reaction Ru(C2H5)Cp(CO)2* → Ru(C2H4)Cp(CO)2* + H* on Ru(10-11); RPBE//rev-vdW-DF2; activation energy from the adsorbed reactant: 0.81 eV; apparent activation energy relative to the gas-phase reactant: 0.12 eV
amorphous InGaZnO4 of low density (5.24 g/cm³), Zn atom (bonded to 4 O at 1.93 to 2.11 Å), defect-free, quenched sample 8; r2SCAN with semicore states (remark: such values missed their lab check; a learned potential made the glass); ⁶⁷Zn quadrupolar coupling constant C_Q: 18.0 MHz
antipolar orthorhombic Hf0.5Zr0.5O2 (Pbca) with 3.12 cat.% Ga, 3.12 cat.% Sc and charge-compensating oxygen vacancies (1.56% of O sites), stress-free, one quasi-random Hf15Zr15GaScO63 cell; PBEsol (remark: not checked against measurements); pseudocubic lattice parameter, shortest axis: 5.003 Å; intermediate pseudocubic lattice constant: 5.061 Å; length of the longest pseudocubic cell edge: 5.220 Å
Si-H bond cleavage in SiH(GeH3)F-H (SiGe cluster model) by aqueous HF, 3 further explicit waters, etchant at 1 mol/L, associative path; DLPNO-CCSD(T)/CBS//B3LYP-D4 plus ωB97M-V/SMD solvation (remark: this method missed its lab check; the change with temperature is unreliable); log₁₀(k_TST/s⁻¹) per bond (80 °C, [etchant] = 1 M): 1.0
c-BN, Ti at an interstitial site, with the pure elements as reservoirs; HSE06 (remark: a lower state may be missing; not converged with the cell's size; a hybrid suits this metal reservoir poorly; not checked against measurements); formation energy E_f of the defect with charge 0 for a Fermi level at the top of the valence band: 15.51 eV; formation energy E_f of the defect with charge -1 for a Fermi level at the top of the valence band: 20.77 eV
gas-phase EI fragmentation of SnH2(OH2) giving [SnH2]⁺ (a loose complex of fragments) + H2O + 2e⁻; r2SCAN-D4//ωB97X-D3(BJ) (remark: not checked against measurements); thermochemical onset at 0 K: 8.36 eV
bcc Sr, r2SCAN structure; PBEsol + Boltzmann transport with a constant mean free path (remark: the same calculation in r2SCAN missed its lab check); weak-field ordinary Hall coefficient at 295 K: 11.3 ×10⁻¹⁰ m³/C
orthorhombic Pca2_1 ZrO2 with Gd and Sc on 6.25% and 6.25% of the cation sites and compensating V_O on 3.12% of the O sites, stress-free, one quasi-random Zr28Gd2Sc2O62 cell, uniform polarization reversal with oxygen crossing the cation planes, through Pbcm; r2SCAN (remark: the same calculation in r2SCAN+rVV10 missed its lab check; a more distorted form of the stress-free polar phase is lower; real films switch at far lower fields); intrinsic E_c from the steepest slope of the path (forward): 17.2 MV/cm; theoretical intrinsic coercivity from the steepest slope of the polarization-reversal path, backward: 17.8 MV/cm
a free-standing (001) film of 12 cation layers cut from tetragonal (P42/nmc) Hf0.5Zr0.5O2, indexed on a 3.6 × 3.6 × 5.2 Å cell, Hf and Zr in alternate planes, bare; one-shot HSE06 on r2SCAN+rVV10 orbitals and geometries (remark: not checked against measurements); surface energy per unit area (mean of both faces): 1.30 J/m²; excess energy over the monoclinic bulk crystal (space group P21/c): 298.7 meV per cation; energy of the parent bulk crystal relative to the bulk monoclinic (P21/c) phase: 125.5 meV per cation
magnesium oxide (MgO), Li substituting for Mg, charge -1, no free-carrier scattering; PBEsol (partly with r2SCAN force constants) + T-matrix and Boltzmann transport (remark: the same calculation in r2SCAN missed its lab check on dopants that give free carriers; the defect's scattering is probably a little low); defect concentration for a 10% reduction in lattice thermal conductivity at 300 K: 1.1e+20 per cm³
a-Si3N4 surface bearing 4.3 NH2 groups and 4.3 NH groups per nm², reaction [C5H7O2]* + Hf(MeCp)2Me(OMe) → Me* + [C5H7O2]Hf(MeCp)2(OMe) (Hf(MeCp)2Me(OMe) = methoxo(methyl)bis(methylcyclopentadienyl)hafnium) at a full inhibitor layer of acetylacetone (enol) (bound by Hacac + NH2* → C5H7O2* + NH3; 3.4 per nm²), less one molecule per cell,, 1.16 nm² cell; rev-vdW-DF2//r2SCAN+rVV10 (remark: not checked against measurements; a higher saddle may lie on the way; an unconfirmed saddle; its edge-sharing tetrahedra may be unusually reactive; one patch of a glass that a learned potential made; the slab has a lower form); transition-state energy relative to the separated reactants: 2.62 eV; activation energy E_a referenced to the adsorbed state: 3.42 eV
fluorinated α-Al2O3(0001), with 15.3 F per nm², ligand transfer F* + BCl3 → Cl* + BFCl2, which hands Cl to a top Al atom (originally bonded to 3 O and 3 F; already with 1 Cl in place of as many F), 1.37 nm² cell; transition-state theory on rev-vdW-DF2//r2SCAN+rVV10 (remark: r2SCAN+rVV10 missed its lab check on barriers; a surface atom is also pulled from its site; the products lie above the transition state); log10(k/s⁻¹) from the adsorbed state at 150 °C: -11.4; log10(k/s⁻¹) from the adsorbed state at 250 °C: -6.7; log10(k/s⁻¹) from the adsorbed state at 350 °C: -3.6
the gas-phase dissociation TiCl3(OSiH3) → TiCl2(OSiH3) + Cl; PBE0-D3(BJ)//ωB97X-D3(BJ) (remark: not checked against measurements); D_0: 3.93 eV
oxidation of the In–As bond in the InAs cluster model In(OH)2(H2O)-AsH2 by HO2⁻ in water, 3 further explicit waters, etchant at 1 mol/L, an alternative to the lowest path found, multistep oxidation; r2SCAN-D4/SMD//B3LYP-D4 (remark: this method missed its lab check; the metal has fewer neighbors than in many solids, so may react far more easily than its film; the metal may hold too few waters; ωB97M-V's barriers on metals are below measured ones); overall free-energy barrier ΔG‡ (25 °C, largest climb from the reactants or any earlier minimum): 69.8 kJ/mol
adsorbed SiF2CH3 on Si-terminated NbSi2(10-12); optB88-vdW//rev-vdW-DF2 (remark: the same calculation in rev-vdW-DF2 missed its lab check); formation energy referenced to gas-phase CH4, SiH4, HF and H2: -3.11 eV
aluminum nitride (AlN), Al interstitial, in its lowest form at each charge; r2SCAN (remark: not checked against measurements); V_rel (q = 0): 19.7 Å3; strain derivative of the formation energy in charge state 0 under tensile biaxial strain in the (001) plane: -76 meV/%; rate of change of the formation energy with uniaxial-stress tensile strain along [100], q = 0, lowest value over orientations: -63 meV/%; strain sensitivity of the defect formation energy under [100] uniaxial tensile stress, signed maximum over orientations (q = 0): -9 meV/%